{"compound": "Al2 Mg3 O6", "space_group": "R3m", "method": "r2SCAN meta-GGA", "harmonic mean of the directional hole effective masses [m_e]": 2.959}
{"compound": "Hf3PbO8", "space_group": "Immm", "method": "HSE06 hybrid DFT", "computed bandgap [eV]": 3.0}
{"compound": "ordered Sb2S0.5Se2.5", "space_group": "C2/m", "method": "DFT (PBEsol)", "density of states within about 0.2 eV of the Fermi energy [states/eV per atom]": 0.154}
{"compound": "C4 Ta3 Zr1", "space_group": "P-6m2", "method": "TM", "formation enthalpy [eV per atom]": -0.7}
{"compound": "Lu1 Na1 Te2", "space_group": "R-3m", "method": "DFT (PBEsol)", "formation enthalpy [eV per atom]": -1.2}
{"compound": "CdHgSTe", "space_group": "R3m", "system": "-1.2% biaxial strain in the (10-10) plane", "method": "rev-vdW-DF2", "elastic strain energy [meV per atom]": 1.315, "average in-plane normal stress (+ tensile, − compressive) [GPa]": -0.619}
{"compound": "ordered In0.5Ga0.5S", "space_group": "Pmn2_1", "system": "uniaxially strained by -0.8% along [010]", "method": "DFT (PBEsol)", "remark": "doubtful: it relaxed to a cell whose proportions differ from the given one's by over 8%", "elastic strain energy [meV per atom]": 0.441, "tension-positive uniaxial stress [GPa]": -0.833}
{"compound": "Ag2 Al1 O4 Sc1", "space_group": "P-3m1", "system": "superlattice with a 1 + 1 repeat", "method": "PET-OMat-S+D3(BJ) (machine-learned potential)", "polycrystalline shear modulus in the Voigt-Reuss-Hill approximation [GPa]": 41.75, "Hill-averaged Young's modulus [GPa]": 113.8, "maximum phonon frequency at Γ (simulation cell) [cm⁻¹]": 701.3, "Hill-averaged Poisson ratio": 0.363}
{"compound": "Ag1 Cu4 Ta1", "space_group": "F-43m", "method": "HSE06 hybrid DFT", "density of states within about 0.2 eV of the Fermi energy [states/eV per atom]": 0.197, "polycrystalline shear modulus in the Voigt-Reuss-Hill approximation [GPa]": 75.11, "Hill-averaged Young's modulus [GPa]": 194.6, "elastic stiffness coefficient c11 [GPa]": 242.9, "elastic stiffness coefficient c12 [GPa]": 116.6, "elastic stiffness coefficient c44 [GPa]": 84.33}
{"compound": "Br1 Cs2 I3 Sn1", "space_group": "I4mm", "method": "r2SCAN meta-GGA", "remark": "doubtful: two programs disagree under PBEsol", "average electronic part of the relative permittivity": 4.925, "long-wavelength index of refraction (isotropic average)": 2.219}
{"compound": "Pd2Ag2Zn", "space_group": "I4/mmm", "method": "HISS", "bulk modulus [GPa]": 118}
{"compound": "Ge7 Pb3 Si4", "space_group": "R3m", "method": "r²SCAN+SOC", "computed bandgap [eV]": 0.0}
{"compound": "Hg1 S1 Te2 Zn2", "space_group": "Imm2", "method": "r2SCAN meta-GGA", "atomic volume [Å3/atom]": 28}
{"compound": "MoRu2Co", "space_group": "P4/mmm", "method": "PET-OMat-S (machine-learned potential)", "softest optical mode frequency at q = 0 (negative if unstable) [cm⁻¹]": 119.3}
{"compound": "PdNi2Ga", "space_group": "P4/mmm", "system": "-1.6% biaxial strain in the (110) plane", "method": "revTPSS", "density of states within about 0.2 eV of the Fermi energy [states/eV per atom]": 0.749, "Fermi velocity averaged over the Fermi surface [10⁵ m/s]": 2.876, "degree of spin polarisation around EF [%]": -53.97, "largest on-site spin moment [μB]": 0.384}
{"compound": "Ti4LiAg", "space_group": "P4/mmm", "method": "MACE-MPA-0 (machine-learned potential)", "atomic volume [Å3/atom]": 18}